Calculated properties

| Compound | Space group | Case | Method | Remark | E$_{vac}$ − E$_{CBM}$ [eV] |
|---|---|---|---|---|---|
| MoYN$_{3}$ | P2$_{1}$/m | (010) facet, 5.4 Å thin film | TASK | - | 2.15 |
| Pt$_{3}$SeS$_{5}$ | Cm | 2D slab, N = 2 layers | r2SCAN+rVV10 | doubtful | 4.50 |
| TiSiO$_{4}$ | P2$_{1}$/c | (010) facet, 8.8 Å thin film | DFT (r2SCAN) | - | 5.43 |
| ScCsS$_{2}$ | P6$_{3}$/mmc | (11$\bar{2}$0) facet, 7.7 Å thin film | SOGGA | - | 1.93 |
| YbOBr | P4/nmm | 2D slab, thickness 1 layer | optB86b-vdW | 4f levels left out | 2.83 |
| TaInO$_{4}$ | C2/m | (001) facet, 13.2 Å thin film | hybrid DFT (HSE06) | - | 5.45 |
| PbClI | P4/nmm | (100) facet, 7.1 Å thin film | r2SCAN+rVV10 | - | 3.89 |
| CrKS$_{2}$ | P$\bar{3}$m1 | (10$\bar{1}$0) facet, 6.2 Å thin film | SCAN+rVV10 | - | 3.79 |